1. tetragonal Al2CS in I-42d, N dopant on a S site, in the growth regime where the defect forms most readily: r²SCAN with HSE06 band edges (remark: further charges may be stable) formation energy for E_F in the middle of the band gap 2.31 eV